Computed values

We ran HSE06 on r2SCAN geometries on an O atom (bonded to 1 In and 2 Ga; 2.87 Å from the defect) at an O vacancy holding one H (charge +1; as H on metal; the missing O was bonded to 2 In and 1 Ga; nearest metals Ga at 1.5 Å, In at 2.2 Å, In at 2.7 Å, Ga at 3.5 Å and Ga at 3.6 Å) in amorphous InGaZnO₄ quenched at 270 K/ps (remark: such values missed their lab check; a learned potential made the glass) and found that its ¹⁷O quadrupolar coupling constant C_Q is 5.90 MHz.